Calculated properties

Formula & Space group & Theory & Result \\
\hline
Cs4PaO5 & I4 & r2SCAN+rVV10 & worst-axis resistivity scaling figure of merit ρ$_{0}$ × λ 161 ×10⁻¹⁶ Ω m²; transport spin polarisation -100 % \\
Ir$_{4}$Rh$_{5}$Ta$_{4}$ & #87 & r2SCAN & worst-axis resistivity scaling figure of merit ρ$_{0}$ × λ 20.0 ×10⁻¹⁶ Ω m² \\
Ba$_{3}$In$_{8}$Zn$_{3}$ & #71 & r2SCAN & worst-axis resistivity scaling figure of merit ρ$_{0}$ × λ 35.7 ×10⁻¹⁶ Ω m² \\
Au$_{2}$SnY$_{2}$ & #127 & r2SCAN & worst-axis resistivity scaling figure of merit ρ$_{0}$ × λ 38.8 ×10⁻¹⁶ Ω m² \\
Cu$_{2}$Ni$_{3}$Pd$_{4}$ & #12 & r2SCAN & worst-axis resistivity scaling figure of merit ρ$_{0}$ × λ 14.4 ×10⁻¹⁶ Ω m²; transport spin polarisation 53 % \\
Bi$_{4}$PdPt & #14 & r2SCAN+rVV10 & worst-axis resistivity scaling figure of merit ρ$_{0}$ × λ 27.5 ×10⁻¹⁶ Ω m² \\
BaSrZn2In2 & P-3m1 & r2SCAN & worst-axis resistivity scaling figure of merit ρ$_{0}$ × λ 29.5 ×10⁻¹⁶ Ω m² \\
Ag$_{2}$GeInS$_{4}$ & #82 & r2SCAN & worst-axis resistivity scaling figure of merit ρ$_{0}$ × λ 74.5 ×10⁻¹⁶ Ω m² \\
Ba$_{6}$I$_{3}$NSe$_{2}$ & #12 & r2SCAN+rVV10 & worst-axis resistivity scaling figure of merit ρ$_{0}$ × λ 57.0 ×10⁻¹⁶ Ω m² \\
Te$_{8}$Y$_{5}$ & #12 & r2SCAN+rVV10 & worst-axis resistivity scaling figure of merit ρ$_{0}$ × λ 94.7 ×10⁻¹⁶ Ω m² \\
BaCa$_{5}$ & #8 & r2SCAN & worst-axis resistivity scaling figure of merit ρ$_{0}$ × λ 103 ×10⁻¹⁶ Ω m²; transport spin polarisation -30 % \\
Zr2AuAl & I4/mmm & r2SCAN & worst-axis resistivity scaling figure of merit ρ$_{0}$ × λ 14.7 ×10⁻¹⁶ Ω m² \\